Calculated properties

Compound	System	Functional	Remark	Result
Al–O bond cleavage in Al(OH)2(H2O)-OAl(OH)2(H2O) (a cluster model of Al2O3) by OH⁻ in aqueous solution	microsolvated by 3 additional H2O, c(etchant) = 1 mol/L, bond hydrolysis	LC-ωPBE-D3(BJ)/SMD//B3LYP-D4	this method missed its lab check; the change with temperature is unreliable; the metal has fewer neighbors than in many solids, so may react far more easily than its film; the metal may hold too few waters; ωB97M-V's barriers on metals are below measured ones; forms with a further bridge, which can be much lower, were left out	log₁₀(k_TST/s⁻¹) per bond (80 °C, [etchant] = 1 M) 8.5
the aqueous cleavage of the Y-O bond of YCl2(H2O)-OY(OH)2(H2O) (a cluster model of Y2O3) by H3PO4	3 further explicit waters, etchant at 1 mol/L, a path on which the metal first binds the new group	LC-ωPBE-D3(BJ)/SMD//B3LYP-D4	this method missed its lab check; the change with temperature is unreliable; the metal has fewer neighbors than in many solids, so may react far more easily than its film; the metal may hold too few waters; ωB97M-V's barriers on metals are below measured ones; forms with a further bridge, which can be much lower, were left out	log₁₀(k_TST/s⁻¹) per bond (80 °C, [etchant] = 1 M) 6.0; log₁₀(k_TST/s⁻¹) per bond (160 °C, [etchant] = 1 M) 7.3